Computed values

r2SCAN-D4/SMD//B3LYP-D4 predicts that the aqueous cleavage of the Si-O bond of SiF3-OSi(OH)3 (a cluster model of SiO2) by HF2⁻ (no further explicit waters, etchant at 1 mol/L, associative path) (remark: this method missed its lab check; with so few waters the barrier may be far off) has an activation free energy at 25 °C (largest rise from the reactants or any earlier minimum) of 49.7 kJ/mol and a decadic logarithm of the Eyring–Polanyi rate per bond in s⁻¹ at 25 °C with etchant at 1 mol dm⁻³ of 4.1.
harmonic transition-state theory on r2SCAN+rVV10//rev-vdW-DF2 gives the surface reaction SiH4(ads) + F(ads) → SiH3(ads) + HF(ads) on Mo(321) bearing 10.8 preadsorbed F per nm² (surface cell area 1.11 nm²) (remark: the same calculation in rev-vdW-DF2 missed its lab check on clean surfaces' barriers; the layer rearranges into a higher form than its reference, and a lower one may exist; an adsorbed state may be short-lived; it may split as it lands) a log10 of the forward rate constant in site⁻¹ s⁻¹ at 200 °C and unit coverages of -3.0, a log10 of the forward rate constant in site⁻¹ s⁻¹ at 300 °C and unit coverages of 0.0 and a log10 of the forward rate constant in site⁻¹ s⁻¹ at 400 °C and unit coverages of 2.1.